Calculated properties

B2GP-PLYP-D3(BJ)//ωB97X-D3(BJ) run on gaseous Co(CO)2(NO)(NCMe), name: (acetonitrile)dicarbonyl(nitrosyl)cobalt (remark: not checked against measurements) finished: anion VDE (anion is a weakly bound complex of fragments) = 2.25 eV
r²SCAN-D4//ωB97X-D3(BJ) run on gaseous CoH(cod), name: (1,5-cyclooctadiene)hydridocobalt (remark: not checked against measurements) finished: E(neutral) − E(anion) at the anion's equilibrium geometry = 0.87 eV